Formula & Space group & System & Method & Remark & Smallest-magnitude principal component of A(²⁷Al) [MHz] & Aluminum-27 A-tensor principal value ranked second by magnitude [MHz] & Largest-magnitude principal value of the ²⁷Al hyperfine tensor [MHz] \\
\hline
alpha-aluminum oxide & No. 167 & silicon–chlorine complex (Si(Al)–Cl(O)), charge +1, spin 1/2, about C1 symmetry, nucleus: Al with 5 O at 1.78 to 2.01 Å and 1 Cl at 2.12 Å, 4.1 Å from the atom with the most spin & HSE06 hybrid DFT & this charge is never the stable one; the isotropic part lacks core polarization & 18.5 & 18.8 & 23.2 \\
wurtzite AlN & P63mc & Mg on Al's site next to interstitial H, charge -1, spin 1/2, about Cs symmetry, nucleus: Al with 4 N at 1.87 to 1.92 Å and 1 H at 1.97 Å, 1.97 Å from the atom with the most spin, mean of 2 alike & HSE06 hybrid DFT & this charge is never the stable one; the isotropic part lacks core polarization & -10.8 & -15.0 & -15.1 \\